BEEF-vdW against the same mixture predicts that BaMo2As2 [Immm] (compare: mixture) has an energy in BEEF-vdW above the mixture of its competing phases of 66 meV per atom.